DFT results

Calculations on B diffusion along the (11-23)[1-100] symmetric tilt grain boundary in hcp Ru with RPBE (remark: the same calculation in r2SCAN missed its lab check) yield an activation energy for migration of interstitial B along [1-100] of 1.21 eV and an activation energy for migration of interstitial B along [11-2-2] of 1.49 eV.